With rev-vdW-DF2, we obtain for Si(CH3)3 on the Al/Cu-terminated (101) facet of the θ phase of CuAl2 a shortest Si–Cu bond length between adsorbate and surface of 2.48 Å, a shortest Si–Al bond length between adsorbate and surface of 2.79 Å and a longest intra-adsorbate C-Si bond length of 1.91 Å.